r²SCAN+D3(BJ) run on zirconium germanate (space group P4/nbm, no. 125) finished: me* = 1.19 m_0